Calculated properties

Within HSE06, CrAuTe₂(10-10) surface in R-3m (6.8-Å-thick slab) (remark: doubtful: it includes the strain energy of another functional's geometry) is found to have a γ_surf of 0.56 J m⁻².